Calculations on Hg1 Mg1 Se3 Te1 Zn2 (space group Cm) with PBEsol yield a V/N of 26.2 Å³ per atom.